Compound & Symmetry & System & Method & Remark & Electron effective mass [m_e] & measured \\
\hline
HSnPO3 & - & atomically thin sheet, uniaxial strain ε_yy = +2.25%, y in-plane and ⊥ shortest lattice vector & PBEsol & doubtful & 2.34 & - \\
TaNb3N4 & C2 & - & LDA & doubtful: the k-points may have missed a band edge, or a crossing of bands & 0.48 & - \\
Pb3SnTi2O9 & Cm & - & PBE & - & 1.30 & - \\
CsRbPdIBr5 & Imm2 & - & rSCAN & doubtful & 0.49 & - \\
TiCe2O6 & #164 & at the lattice parameters of Ce2ZrO6 & PBE & - & 8.35 & - \\
SnPbP2 & #160 & (0001) biaxial strain, ε = +1.5% & PBE+D3(BJ) & - & 0.13 & - \\
Ga2InBN4 & #156 & under 4 GPa pressure & LAK & - & 0.24 & - \\
lonsdaleite (C) & P63/mmc & +2% biaxial strain in the (0001) plane, other dimensions held & LDA & - & 0.38 & unstrained C (diamond, Fd-3m): electron mass = 0.386 m_e (single crystal, conductivity, time-resolved cyclotron resonance) \\
Pb4SSeTe2 & R3m & +1% biaxial strain in the (0001) plane & rVV10 & - & 0.12 & - \\
GaIn3Se2S2 & #156 & (0001) plane strained biaxially by -3.6%, remaining dimensions unchanged & LDA & - & 0.12 & - \\
wolframite-type WMgO4 & #13 & (010) biaxial strain, ε = -3% & PBEsol & - & 1.70 & - \\
B3 AlAs & - & (001) biaxial strain, ε = -0.5% & PBE & doubtful & 0.32 & unstrained AlAs (zincblende, F-43m): electron mass = 0.35 m_e (X minimum) \\
GaAlPAs & Pmm2 & -2.4% uniaxial strain along [010], other dimensions held & WC & - & 0.31 & - \\
Zn3Mg4O7 & #166 & +2.25% strain along the [0001] axis, no transverse cell relaxation & PBEsol & - & 0.28 & - \\
AgLi4F5 & #12 & (001) biaxial strain, ε = -0.75% & PBE & - & 1.03 & - \\
SnTiPbSrO6 & #160 & +1.5% [0001] uniaxial strain & PBE & doubtful & 0.46 & - \\